Relaxed structures from a DFT study of Cl on O's site next to interstitial H in ZrO2 (P21/c); on the O site with 3 Zr at a mean 2.09 Å

They can include metastable forms, forms that only their symmetry keeps from distorting, and reference structures, such as a clean host or a free molecule. Many lattices were held, and may come from another functional. Learned potentials proposed many of the starting structures, and made any amorphous part.

A supercell with the defect (1 Cl, 1 H, 95 O and 48 Zr atoms, charge -1, net moment 1 μB), relaxed in HSE06:
145
Lattice="-4.2917 -10.4497 -5.2508 4.2917 -10.4497 5.2508 -11.1685 5.2249 5.2802" pbc="T T T"
Zr -3.384 -10.233 -3.733
O -4.925 -9.056 -2.733
O -4.409 -11.754 -2.511
O -4.509 -6.554 -2.493
O -7.803 -9.58 -1.907
O -2.594 -14.799 -1.81
O -2.609 -9.558 -1.833
O -2.672 -4.432 -1.8
Zr -6.083 -10.756 -1.542
Zr -6.061 -5.43 -1.516
Zr -3.802 -13.284 -1.103
Zr -8.973 -8.064 -1.078
Zr -3.832 -8.072 -1.109
O -2.065 -17.416 -0.841
O -2.086 -12.176 -0.803
O -12.388 -6.975 -0.786
O -7.249 -6.959 -0.806
O -2.091 -6.98 -0.802
O -7.402 -11.995 -0.602
O -0.18 -19.621 -0.139
O -5.402 -14.366 -0.126
O -0.225 -14.399 -0.111
O -10.527 -9.193 -0.056
O -5.395 -9.221 -0.129
O -0.232 -9.194 -0.122
O -10.533 -3.965 -0.098
O -5.381 -3.958 -0.112
O -0.198 -4.025 -0.103
O -4.954 -11.735 0.103
O -10.067 -6.506 0.139
O -4.929 -6.503 0.133
O -3.068 -13.922 0.8
O -8.186 -8.757 0.788
O -3.073 -8.729 0.802
O -13.337 -3.507 0.828
O -8.209 -3.506 0.817
O -3.064 -3.477 0.785
Cl -2.221 -0.308 1.017
Zr -1.381 -18.038 1.103
Zr -6.51 -12.822 1.134
Zr -1.335 -12.836 1.099
Zr -11.642 -7.627 1.126
Zr -6.487 -7.625 1.102
Zr -1.347 -7.626 1.103
Zr -1.262 -2.551 1.095
Zr -11.639 -2.398 1.128
Zr -6.49 -2.384 1.105
Zr 0.902 -15.465 1.536
Zr -4.254 -15.434 1.531
Zr -4.262 -10.228 1.527
Zr 0.906 -10.231 1.531
Zr 0.951 -5.052 1.531
Zr -9.395 -5.01 1.547
Zr -4.256 -4.995 1.533
Zr -4.525 0.401 1.538
Zr -9.399 -10.238 1.561
O -2.487 -16.461 1.808
O -2.541 -11.34 1.822
O -12.813 -6.104 1.838
O -7.683 -6.132 1.84
O -2.527 -6.096 1.823
O -7.681 -0.879 1.84
O -7.715 -11.366 1.931
O -5.815 -14.323 2.525
O -0.654 -14.309 2.512
O -10.958 -9.112 2.544
O -5.825 -9.103 2.51
O -0.663 -9.111 2.495
O -10.955 -3.895 2.53
O -5.819 -3.881 2.508
O -0.586 -3.934 2.521
O -6.037 1.401 2.634
O -0.198 -11.788 2.737
O -0.205 -6.574 2.746
H -2.288 -2.074 2.673
O -5.325 -16.993 2.761
O -10.495 -11.801 2.784
O -5.36 -11.786 2.757
O -10.501 -6.578 2.772
O -5.354 -6.564 2.756
O -10.518 -1.364 2.774
O -5.38 -1.341 2.765
O -8.625 -14.78 3.445
O -3.49 -14.775 3.44
O -3.507 -9.559 3.419
O -8.635 -4.35 3.447
O -3.49 -4.309 3.428
O 1.646 -9.593 3.47
O -8.636 -9.544 3.457
O -8.69 0.838 3.477
Zr -6.916 -15.906 3.742
Zr -1.781 -10.675 3.718
Zr -12.074 -5.444 3.743
Zr -6.916 -5.449 3.741
Zr -1.778 -5.433 3.735
Zr -12.084 -0.252 3.749
Zr -12.046 -10.668 3.765
Zr -6.926 -10.67 3.766
Zr -6.941 -0.23 3.773
Zr 0.503 -13.284 4.127
Zr -9.821 -13.291 4.183
Zr -4.683 -13.283 4.17
O 2.333 -12.41 4.234
Zr -9.826 -8.051 4.19
Zr -4.679 -8.057 4.171
Zr 0.479 -8.032 4.158
Zr -9.835 -2.846 4.183
Zr -4.676 -2.813 4.172
Zr -9.83 2.39 4.175
O -8.112 -12.162 4.506
O -2.988 -12.169 4.459
O -8.11 -6.949 4.478
O -2.994 -6.913 4.461
O -8.133 -1.748 4.485
O -1.214 -9.132 5.081
O -6.237 -3.947 5.137
O -6.256 -9.17 5.155
O -10.942 -11.71 5.411
O -5.782 -11.715 5.398
O -0.678 -11.687 5.356
O -10.935 -6.492 5.402
O -5.791 -6.484 5.388
O -0.662 -6.428 5.352
O -10.937 -1.305 5.408
O -5.818 -1.274 5.414
O -10.881 3.915 5.38
O -9.079 -8.711 6.105
O -3.936 -8.719 6.067
O 1.06 -8.428 6.101
O -9.081 -3.498 6.093
O -3.908 -3.517 6.056
O -9.065 1.719 6.09
Zr -7.355 -7.609 6.388
Zr -2.192 -7.592 6.358
Zr -7.348 -2.413 6.382
Zr -5.107 -10.22 6.805
Zr -5.105 -5.007 6.797
O -8.542 -11.343 7.102
O -8.516 -6.062 7.076
O -3.385 -6.096 7.106
O -8.511 -0.894 7.105
O -6.691 -9.109 7.785
O -6.669 -3.895 7.776
O -6.198 -6.574 8.009
Zr -7.791 -5.48 9.018
